At the MACE-MPA-0 (machine-learned potential) level, LiNbO3 (space group Pm-3m) shows a formation energy of -2.46 eV/atom. As measured, LiNbO3 (R3c) has a formation enthalpy of -1338 kJ/mol. According to r²SCAN, tetragonal BaSrTi2O6 (space group P4/mmm, No. 123) has a formation energy of -3.47 eV/atom. At the LDA level, trigonal In3P2As (space group P3m1, No. 156) shows a formation energy of -0.21 eV/atom. At the SCAN level, hexagonal LaKO2 (space group P63/mmc, No. 194) (remark: doubtful: it includes the strain energy of another functional's geometry) shows a formation energy of -2.73 eV/atom. According to SevenNet-0 (machine-learned potential), PbTiO2S (space group P4/mmm) has a formation energy of -1.77 eV/atom. At the PBE level, hexagonal TaNb3C4 (space group P-6m2, No. 187) shows a formation energy of -0.49 eV/atom. At the LAK level, tetragonal MnCoNi6 (space group P4/mmm, No. 123) (remark: doubtful: it includes the strain energy of another functional's geometry) shows a formation energy of -0.07 eV/atom. At the r2SCAN+rVV10 level, tetragonal H4InNF4 (space group I4/mcm, No. 140) (remark: doubtful: it includes the strain energy of another functional's geometry) shows a formation energy of -1.69 eV/atom. At the PBE+U level, trigonal Rb3Gd2Cl9 (space group P-3m1, No. 164) shows a formation energy of -2.57 eV/atom. At the vdW-DF-cx level, trigonal VMoSe2Te2 (space group P3m1, No. 156) (remark: doubtful: it includes the strain energy of another functional's geometry) shows a formation energy of -0.45 eV/atom. According to PBE+D3(BJ), hexagonal ReVS4 (space group P-6m2, No. 187) has a formation energy of -0.71 eV/atom. According to optB86b-vdW, monoclinic Si3Ge7C2 (space group Cm, No. 8) has a formation energy of 0.39 eV/atom. At the r²SCAN level, orthorhombic NbWS4 (space group Cmmm, No. 65) (remark: doubtful: it includes the strain energy of another functional's geometry) shows a formation energy of -0.72 eV/atom. According to SCAN, monoclinic FeCo2Ni (space group P2/m, No. 10) (remark: doubtful: it includes the strain energy of another functional's geometry) has a formation energy of -0.07 eV/atom. At the PBE level, monoclinic Li2Ag3In3 (space group Cm, No. 8) shows a formation energy of -0.19 eV/atom. According to PBE, HfZr2CN2 (space group C2) (C2 order with 50% unlike pairs) has a formation energy of -1.54 eV/atom. At the r²SCAN level, CoIn3 (space group P63/mmc) shows a formation energy of 0.31 eV/atom. At the SevenNet-l3i5 (machine-learned potential) level, monoclinic Hf2CN (space group P2/m, No. 10) shows a formation energy of -1.46 eV/atom. According to PBE, monoclinic Mg3HgO4 (space group Cm, No. 8) (remark: doubtful: it includes the strain energy of another functional's geometry) has a formation energy of -1.97 eV/atom. At the WC level, monoclinic Ga3AlSb2As2 (space group Cm, No. 8) (remark: doubtful: it includes the strain energy of another functional's geometry) shows a formation energy of -0.21 eV/atom. According to PET-OMat-S (machine-learned potential), hexagonal K3Au3Bi2 (space group P-6m2, No. 187) has a formation energy of -0.06 eV/atom. At the PBE level, orthorhombic ZrTiSi4 (space group Amm2, No. 38) (remark: doubtful: it includes the strain energy of another functional's geometry) shows a formation energy of -0.60 eV/atom. According to SevenNet-l3i5 (machine-learned potential), tetragonal HfVN2 (space group P4/mmm, No. 123) has a formation energy of -1.37 eV/atom. At the PBEsol level, monoclinic CuAl2B6 (space group C2/m, No. 12) shows a formation energy of 0.03 eV/atom.